Simulation summary

We ran rev-vdW-DF2 on Al(N(CH3)2)Cl/RuAl(100) (Al termination) (remark: this method missed its lab check) and found that its formation energy (reference states: Al(s), CH4(g), NH3(g), HCl(g), H2(g)) is -0.95 eV.

We ran DD-PBE0 on F on O's site in amorphous In-Ga-Zn oxide (In:Ga:Zn = 2:1:1) (mean over sites, Fermi level at the conduction band minimum, against ½F2 and ½O2) (remark: a learned potential made the glass; not checked against measurements; some sites trap no further electrons) and found that its charged-state formation energy (q = +1) is -0.51 eV.

We ran HSE06 hybrid DFT on the fluorine-on-oxygen substitutional defect in amorphous indium-gallium-zinc oxide (In:Ga:Zn molar ratio of 1:1:2) (fourfold O site in the pristine host with Zn at 1.97 Å and In at 2.12, 2.17 and 2.30 Å, EF = EC, ½F2 and ½O2 as references) (remark: a learned potential made the glass; not checked against measurements; one site in one model) and found that its charged-state formation energy (q = +1) is -0.50 eV.

When SiH adsorbed on Mo(111) is calculated with RPBE//rev-vdW-DF2 (remark: the same calculation in rev-vdW-DF2 missed its lab check), the E_f (vs. SiH4(g), H2(g)) is -1.69 eV.

When C2/C54-TiSi2(131) (Si/Ti-terminated, axis convention a < b < c) is calculated with r2SCAN+rVV10//rev-vdW-DF2 (remark: the same calculation in rev-vdW-DF2 missed its lab check), the E_f (vs. CH4(g), H2(g)) is 3.13 eV.

When an O vacancy near the (1-100)-oriented 4H-SiC/SiO2 interface (4.6 Å into the amorphous SiO2 from interface 2, at a site bonded to 2 Si, Fermi level at the VBM of 4H-SiC, against O2 molecules) is calculated with HSE06 hybrid DFT (remark: one site in one model; not checked against measurements), the ΔHf (q = +1) is 4.51 eV, the ΔHf (q = 0) is 6.63 eV, the ΔHf (q = -1) is 10.05 eV and the ΔHf (q = -2) is 13.88 eV.

When RuO(PhEt) adsorbed on Ru(10-15) (PhEt: ethylbenzene) is calculated with optB88-vdW//rev-vdW-DF2 (remark: the same calculation in rev-vdW-DF2 missed its lab check), the ΔE_form (ref. Ru(s), CH4(g), H2O(g), H2(g)) is 4.76 eV.

When W(110) with adsorbed SiF3 is calculated with optB88-vdW//rev-vdW-DF2 (remark: the same calculation in rev-vdW-DF2 missed its lab check), the E_form (ref. HF(g), SiH4(g), H2(g)) is -5.19 eV.

We ran r2SCAN+rVV10//rev-vdW-DF2 on surface-bound Mo(HF)(NH)F4 on (001)-oriented, Mo/N-terminated beta-phase Mo2N (remark: the same calculation in rev-vdW-DF2 missed its lab check; a bond is so stretched that an adsorbate may be little more than its pieces; some starts fell apart, so it may be short-lived) and found that its ΔE_form (ref. Mo(s), HF(g), NH3(g), H2(g)) is -4.98 eV.

When Mo(CO)5(ads) on the mixed Mo–Si termination of tetragonal MoSi2(110) is calculated with r2SCAN+rVV10//rev-vdW-DF2 (remark: the same calculation in rev-vdW-DF2 missed its lab check; a pose with a barely broken bond is lower; some starts fell apart, so it may be short-lived), the ΔE_form (ref. Mo(s), CH4(g), H2O(g), H2(g)) is 8.29 eV.

When cyclo-CH2CH2CH2CHCHCH_ads at the Ir(211) surface is calculated with r2SCAN+rVV10//rev-vdW-DF2 (remark: the same calculation in rev-vdW-DF2 missed its lab check), the E_f (vs. CH4(g), H2(g)) is 3.30 eV.

When Ti(CH3C(CH2)CH3)Br3 adsorbed on Al-terminated Al3Ti(110) is calculated with optB88-vdW//rev-vdW-DF2 (remark: the same calculation in rev-vdW-DF2 missed its lab check; some starts fell apart, so it may be short-lived), the ΔE_form (ref. Ti(s), HBr(g), CH4(g), H2(g)) is -3.04 eV.